Simulation summary

Formula; Space group; Case; Functional; Remark; Result
B4 zinc monoxide; -; point defect O_{i}, charge +1, spin 1/2, about C1 symmetry, nucleus: Zn with 4 O at 1.92 to 2.10 Å, 2.1 Å from the atom with the most spin; PBEsol on HSE06 geometries; -; "quadrupole coupling eQVzz/h of ⁶⁷Zn 40.5 MHz; net spin on the atom (in its Voronoi cell) 0.022 electrons"
InGaZnO4; P2/m; Fe on Ga's site, Ga and Zn ordered in rows, charge +1, spin 2, about Cs symmetry, nucleus: Zn with 4 O at 1.97 to 2.00 Å, 3.33 Å from the atom with the most spin, mean of 2 alike; PBEsol on HSE06 geometries; the sign means little, as η is near 1; quadrupole coupling eQVzz/h of ⁶⁷Zn 8.86 MHz